* AlBN2 (space group Cm), -0.75% biaxial strain in the (001) plane: r²SCAN+rVV10 energy relative to the unstrained cell 1.955 meV/atom, mean in-plane stress, positive in tension -4.313 GPa
* AgCuGa2O4 (space group P-6m2), -2.4% biaxial strain in the (0001) plane: r²SCAN energy relative to the unstrained cell 13.91 meV/atom, mean in-plane stress, positive in tension -8.516 GPa
* alpha-quartz SiO2 (space group P3221), -1% biaxial strain in the (0001) plane: GGA-PBEsol energy relative to the unstrained cell 0.704 meV/atom, mean in-plane stress, positive in tension -0.825 GPa
* In3Al2P2Sb3 (space group R3m), +1.5% [1-100] uniaxial strain: GGA-PBEsol energy relative to the unstrained cell 1.244 meV/atom, uniaxial stress, positive in tension 0.954 GPa